formula & system & theory & remark & result \\
\hline
fragmentation of gaseous ReOCl3⁺ to ReCl3⁺ and a neutral O atom & - & ωB97M-V//ωB97X-D3(BJ) & not checked against measurements & fragmentation energy at 0 K 5.45 eV \\
reaction H2* → 2 H* on Al-terminated θ-CuAl2(001) precovered with 9.6 Cl per nm² & 1.46 nm² surface supercell & harmonic transition-state theory on optB88-vdW//rev-vdW-DF2 & the same calculation in rev-vdW-DF2 missed its lab check on clean surfaces' barriers; the surface itself rearranges; the layer has a lower arrangement that the search missed; the saddle has no imaginary mode on a rigid slab; may include a further rebuilding of the surface; DFT didn't follow the whole path & log10 of the forward rate coefficient in s⁻¹ at 200 °C -1.5; log10 of the forward rate coefficient in s⁻¹ at 300 °C 0.5; log10 of the forward rate coefficient in s⁻¹ at 400 °C 1.9; common logarithm of the rate constant of the back reaction in s⁻¹ per site, at 300 °C and unit coverages -0.1 \\
w-GaN:In with In at 8.33% of cation sites & (0001)-oriented film at +2% biaxial strain, single Ga44In4N48 special quasirandom structure & GGA-PBEsol & not checked against measurements & electromechanical coupling coefficient k_t² 3.0 % \\
e + RuH(CO)4 → CO + RuH(CO)3+ + 2e (dissociative ionization, gas phase) & - & PBE0-D3(BJ)//ωB97X-D3(BJ) & not checked against measurements & thermochemical threshold at 0 K 8.88 eV \\
amorphous TiO2 with 4.1 OH per nm² & reaction O-H* + Ti(NMe2)4 → O-Ti(NMe2)3* + HNMe2 (Ti(NMe2)4 = tetrakis(dimethylamido)titanium) at a full inhibitor layer of butanethiol (bound by BuSH + OH* → C4H9S* + H2O; 2.7 per nm²), 1.46 nm² cell, gas at 10 Pa & transition-state theory on HSE06-D3(BJ)//r²SCAN+rVV10 & not checked against measurements; a lower path may exist; a surface atom is drawn up, over an unknown barrier; from a constrained structure, not a true saddle; one patch of a glass that a learned potential made; the top may be a constrained point on the way into the layer; with estimated vibrations & log10 of the forward rate constant from the adsorbed state (s⁻¹) at 250 °C 2.5 \\
hydroxylated h-La2O3(0001) with 10.0 OH nm⁻² & surface O atom (bonded to 2 La, and to Hf of the adsorbate; 0.2 Å below the adsorbate-free surface's top heavy atom; one of 2 alike) beside the adsorbed product of the step O-H* + O-Hf(NMe2)3* → (O)2Hf(NMe2)2* + HNMe2 (earlier: Hf(NMe2)4 binds at O-H and loses NMe2 as HNMe2), areal coverage of 0.83 per square nanometer & HSE06 ΔSCF on r²SCAN+rVV10 geometries & its lab check passed, but had no case like this; one of several forms of this termination; the surface is metastable, as it has a lower form; the substrate's O line converged slowly; the product may have lower forms; a little less sure, as it converged slowly & O 1s binding energy shift relative to the substrate peak 0.47 eV \\
BiI2 + I⁺ + 2e⁻ channel in the electron ionization of gas-phase BiI3 & - & CCSD(T)//ωB97X-D3(BJ) & not checked against measurements & thermochemical threshold at 0 K 12.07 eV \\
bare (110) face of tungsten & reaction [C2H5O]* + MoCl5 → Cl* + [C2H5O]MoCl4 at a full inhibitor layer of ethanol (bound by EtOH → C2H5O* + ½ H2; 6.7 per nm²), 1.48 nm² surface unit cell, gas-phase pressure of 10 Pa & transition-state theory on r²SCAN+rVV10 & not checked against measurements; a lower path may exist; each molecule is taken to wait as the bound ion; from a constrained structure, not a true saddle; other bonds change too; with estimated vibrations & log10 of the reverse rate constant in s⁻¹ at 400 °C 4.1 \\
SiFN(CH3)2* → N(CH3)2* + SiF* on Si-terminated C54-TiSi2(111) & - & rev-vdW-DF2 & this method missed its lab check & E_TS − E_IS, with the adsorbed reactant as initial state 0.52 eV \\
amorphous Si-O-C network in which 9% of the atoms are C and none are H (model stoichiometry Si42C10O64) & one NH3 molecule, most favorable site in one cell, center to nearest glass atom 2.29 Å before insertion, shortest contact after insertion 1.96 Å for N–Si, no thermal motion & r²SCAN+rVV10 & the glass is a bond-switching model; for the intact gas, which may also react with the glass & ω_harm of the guest (highest mode, fixed host) 3530 cm-1; 2nd highest harmonic normal-mode frequency of the gas species with the glass network fixed 3520 cm-1; 3rd highest harmonic normal-mode frequency of the gas species with the glass network fixed 3420 cm-1; guest harm. vib. freq. (4th highest, glass fixed) 1620 cm-1; guest harm. vib. freq. (5th highest, glass fixed) 1620 cm-1; guest harm. vib. freq. (6th highest, glass fixed) 1330 cm-1 \\
anatase TiO2 with 1 Te for Ti in 8 formula units & stress-free, space group P-42m, the ideal anatase cell's axes a ≤ b, single domain at 0 K and fixed strain & DFT-LDA & the same calculation in r2SCAN+rVV10 missed its lab check; functionals disagree on whether it's polar; the gap is narrow, which makes responses unsure & average static permittivity ⟨ε_s⟩ 76.7; static κ along the a axis 96.5; static ε_r along b 96.5; c-axis static κ 37.1 \\
amorphous mixed oxide of indium, gallium and zinc in the atomic proportions 10:1:1 & O atom (bonded to 4 In; 2.89 Å from the defect) at interstitial H (charge -1; as a hydroxyl; nearest metals In at 2.6 Å, Ga at 2.7 Å, In at 2.7 Å, In at 2.7 Å and In at 2.8 Å) & HSE06 on r²SCAN geometries & such values missed their lab check; a learned potential made the glass; it may ionize in a larger cell; metals trap two of the electrons, and in HSE06 such forms are almost never as stable as charge +1; the sign means little, as η is near 1 & ¹⁷O NMR quadrupolar coupling parameter C_Q 2.30 MHz \\
aqueous [Hf(C4H3O6)(OH)(H2O)3] & capped octahedral, singlet, ligand bound by 1 alcohol O and 2 carboxyl O, protonated at alcohol O; ligand, in any protonation state: L-tartrate & ωB97M-V/SMD//B3LYP-D4 with no outer waters & - & intrinsic atomic orbital (IAO) charge of the Hf atom 1.75 e; intrinsic atomic orbital charge on the L-tartrate ligand -1.91 e; mean net charge per inner-sphere water molecule in the intrinsic atomic orbital basis 0.21 e; IAO fragment charge of the hydroxido ligand -0.48 e; IAO charge on the most positive H 0.448 e \\
FCC Rh (111) / C11b MoSi2 (110) heterostructure & bottom-up, matched 3:1 in-plane cells, ≤ 1.6% lattice strain, aligned close-packed directions & RPBE & the same calculation in r2SCAN missed its lab check; an idealized interface & work of adhesion between bottom Rh and top MoSi2 3.94 J/m^2 \\
oxygen vacancy in TiN(001)/a-Ta2O5/TiN(001) stack with 5.2 extra O atoms per nm² & site coordinated to 1 Ta and 1 Ti, 2.0 Å from the electrode's surface plane at interface 1, 8.6×10¹³ cm⁻² & LAK & one site in one model & Bader charge transfer from defect to electrode, in electrons gained by the electrode 0.81 \\
gas-phase dissociation CoMe → Co + CH3 & - & r²SCAN-D4//ωB97X-D3(BJ) & not checked against measurements; the double hybrid and the other functionals disagree & dissociation energy at 0 K 2.36 eV \\